First-principles data

According to DFT (PBE), a sheet of ordered As2Se1.5S1.5 has a mean nearest-neighbour distance of 2.333 angstrom, a distance between the outermost atomic planes of 2.763 angstrom, a length of lattice vector a of 4.535 angstrom, a lattice parameter b of 11.72 angstrom, an average bond length from Se to its 2 closest atoms of 2.443 angstrom and an average bond length from S to its 2 closest atoms of 2.298 angstrom.

At the DFT (PBEsol) level, the (001) surface plane of MoCo2B4 in Immm (thickness t = 18.5 Å) shows a WF of 5.14 eV.

According to PBE+D3(BJ), Sb substituting for Sn in TiSn2Se6 in P-3m1 (1 in 8) has a length of lattice vector a of 3.743 angstrom, a c of 17.95 angstrom, a doped-site bond distance d_avg, averaged over the 6 nearest neighbours of 2.741 angstrom and a ΔV/V (per-atom volumes) of -0.072 %.

According to DFT-LDA, neutral O at an interstitial site in ZrMoN2 in P-6m2 (periodic cell with 32 atoms) has a density of electronic states g(E) within roughly 0.4 eV on either side of the Fermi level of 0.431 states/eV per atom.

According to MACE-MPA-0 (machine-learned potential), Al substituting for Zn in ordered Mg0.75Zn0.25S in Pm-3m (1-in-4 replacement) has a ΔE_sub of -0.85 eV.

At the r2SCAN meta-GGA level, a sheet of 3R-MoSSe in R3m (4 layers) (remark: doubtful) shows a WF of 5.95 eV.

According to PET-MAD-S 1.6 (machine-learned potential), the (110) surface plane of CsCl-type IrAl (thickness t = 6.3 Å) has a surface energy of 2.31 J m-2.

According to WC, InAlNSb in P3m1 has a V/N of 21.8 Å³ per atom.

According to PW91, the (10-10) surface of Li3Al2GaO6 in P31m (9.3 Å film) has an ionization potential (IP) of 5.94 eV.

At the rev-vdW-DF2 level, a neutral Sc vacancy in ScTaS6 in Pm (32-atom cell) (remark: doubtful) shows a net magnetic moment of the simulation cell (spin only) of 0.240 μ_B and a max. atomic spin moment ms of 0.047 μ_B.

At the DFT-LDA level, MgV2O6 in C2/m (remark: doubtful: it includes the strain energy of another functional's geometry) shows a ΔEf of -2.73 eV/atom. In the lab, it shows a formation enthalpy of -2208.3 kJ/mol (298 K).

According to PBE+D3(BJ), a sheet of skippenite (Bi2Se2Te) in R-3m (3 layers) has an electron affinity of 4.80 eV.

At the PET-OMat-S (machine-learned potential) level, CrAlB3 in Cm (remark: without LO-TO splitting) shows a highest phonon wavenumber at q = 0 (without LO–TO splitting) of 807 cm⁻¹.

At the r2SCAN meta-GGA level, a sheet of PdNb2Se3S3 (remark: doubtful: it includes the strain energy of another functional's geometry) shows a ΔEf of -0.88 eV/atom.

According to DFT (PBEsol), CoCu in P-6m2 has a V/N of 10.9 Å³ per atom.

According to vdW-DF-cx, the (100) surface plane of tetragonal PdF2 (thickness t = 9.6 Å) (remark: doubtful: it includes the strain energy of another functional's geometry) has a surface energy of 0.67 J m-2.

According to r2SCAN meta-GGA, C substituting for N (site 6 of 6) in Sc3YAl2N6 in Cm (C doping level: 5.56%) has a length of lattice vector a of 11.81 angstrom, a lattice parameter b of 3.487 angstrom, a c of 7.863 angstrom, a doped-site bond distance d_avg, averaged over the 5 nearest neighbours of 2.322 angstrom and a ΔV/V (per-atom volumes) of 1.101 %.

According to PBE+D3(BJ), C substituting for N in zinc-blende GaN in F-43m (1 in 16) (remark: doubtful: it includes the strain energy of another functional's geometry) has a ΔE_sub of 3.42 eV.

According to DFT (PBE), the (001) surface of AlTaO4 in C2/m (6.2 Å film) (remark: doubtful: it includes the strain energy of another functional's geometry) has a surface energy of 0.70 J m-2.

According to DFT (PBE), Sb substituting for Se in a sheet of PtSe2 (Sb doping level: 12.5%) (remark: doubtful) has a WF of 5.43 eV.

According to r2SCAN meta-GGA, vanadium substituting for W (site 1 of 2) in MoW2N3 in P31c (1-in-12 replacement) has a density of electronic states g(E) within roughly 0.4 eV on either side of the Fermi level of 0.524 states/eV per atom.

According to Stillinger-Weber (force field), ordered Cd0.25Hg0.75Se0.125S0.125Te0.75 in R3m has a Debye temperature from elastic wave velocities of 159.4 K.

According to DFT (PBEsol), a neutral missing Li atom (site 1 of 3) in Li5SbO5 in C2/m (periodic cell with 44 atoms) (remark: doubtful: the moment doesn't fit the electron count, so bands are partly filled on this k-mesh) has a net magnetic moment of the simulation cell (spin only) of 0.889 μ_B and a max. atomic spin moment ms of 0.089 μ_B.

According to DFT (PBEsol), a sheet of ordered HfSe0.75S1.25 has a mean nearest-neighbour distance of 2.560 angstrom, a distance between the outermost atomic planes of 3.247 angstrom, a length of lattice vector a of 7.276 angstrom, a lattice parameter b of 12.60 angstrom, an average bond length from Se to its 3 closest atoms of 2.658 angstrom and an average bond length from S to its 3 closest atoms of 2.533 angstrom.

At the DFT (PBEsol) level, the (110) surface plane of GaTaO4 in I4_1/amd (thickness t = 9.1 Å) shows an ionization potential (IP) of 7.62 eV.

According to DFT (PBEsol), the (010) surface plane of ZrGeSi in Fdd2 (thickness t = 6.8 Å) has a WF of 3.67 eV.

At the PET-OMat-S (machine-learned potential) level, ordered AlAs0.5Sb0.5 in P3m1 shows a bulk modulus B of 57 GPa.

At the MACE-MPA-0 (machine-learned potential) level, ordered In0.4Al0.6As0.6P0.4 in Imm2 shows a V/N of 24.3 Å³ per atom.

According to RPBE, a sheet of NbSSe (remark: doubtful) has a density of electronic states g(E) within roughly 0.4 eV on either side of the Fermi level of 0.685 states/eV per atom.

According to MACE-MPA-0 (machine-learned potential), the (100) surface of SnO2 in I4/m (10.7 Å film) has a surface energy of 0.76 J m-2.

At the PET-MAD-S 1.6+D3(BJ) (machine-learned potential) level, a sheet of HfPtS2Se2 in Pm (1-layer slab) shows an energy of cleavage of 0.39 J m-2.

According to DFT (PBE), neutral Li at an interstitial site in CuPt-ordered InP0.5As0.5 in R3m (28-atom supercell, elemental reference states) (remark: doubtful: it includes the strain energy of another functional's geometry) has a ΔEf of -0.27 eV.